DFT results

## polar o-HfO2 with 18.8% of the cations replaced by Sc and 4.69% of the O sites left vacant as compensation, stress-free, one quasi-random Hf26Sc6O61 cell, single domain, axis 1 the long one and 3 along the polarization as counted from fluorite
DFT (LDA) results
remark: not checked against measurements; the polar phase is strongly distorted; a more distorted form of the stress-free polar phase is lower; functionals disagree widely
piezoelectric stress coefficient e33: 1.97 C m⁻²

## wurtzite GaN doped with 16.7% Y on the cation sites, (0001) film at -3% biaxial strain, one quasi-random Ga40Y8N48 cell, single domain
DFT-r2SCAN results
remark: not checked against measurements
stiffness coefficient C11: 315 GPa
stiffness coefficient C12: 159 GPa
stiffness coefficient C13: 123 GPa
stiffness coefficient C33: 338 GPa
stiffness coefficient C44: 63 GPa